Simulation summary

When the reaction CHNH2* → NH2* + CH* on Ru(0001) is calculated with harmonic transition-state theory on r²SCAN+rVV10//rev-vdW-DF2 (remark: the same calculation in rev-vdW-DF2 missed its lab check on barriers), the decadic logarithm of the forward rate coefficient in s⁻¹ at 200 °C is 5.3, the decadic logarithm of the forward rate coefficient in s⁻¹ at 300 °C is 6.8, the decadic logarithm of the forward rate coefficient in s⁻¹ at 400 °C is 7.9 and the log₁₀(k_−1/s⁻¹), reverse step, per site with θ = 1 for each reacting adsorbate, T = 300 °C is -1.9.
We ran harmonic transition-state theory on RPBE//rev-vdW-DF2 on the reaction Mo(C6H6)2* + O* → Mo(cyclo[CCHCHCHCHCH])(C6H6)* + OH* on Mo(110) precovered with 4.6 O per nm² (lateral cell area: 1.75 nm²) (remark: may be too fast, as any rise to the separated fragments isn't counted) and found that its log₁₀(k1/s⁻¹), forward step, per site with θ = 1 for each adsorbed reactant, T = 200 °C is -2.9, its log₁₀(k1/s⁻¹), forward step, per site with θ = 1 for each adsorbed reactant, T = 300 °C is -0.2 and its log₁₀(k1/s⁻¹), forward step, per site with θ = 1 for each adsorbed reactant, T = 400 °C is 1.8.